Computed values

[r2SCAN+D3(BJ)+SOC] tetragonal CN2Nb2Zr [I4/mmm]: enthalpy of formation = -1.20 eV per atom
[PBEsol] LaRhGe3 [I4mm]: enthalpy of formation = -0.82 eV per atom
[PBE] tetragonal Al2CuRu [P4/mmm]: enthalpy of formation = -0.50 eV per atom
[r2SCAN+D3(BJ)] NaN3 [R-3m] (remark: doubtful: it includes the strain energy of another functional's geometry): enthalpy of formation = -0.16 eV per atom; vs measured: formation enthalpy = 22 kJ/mol (298 K)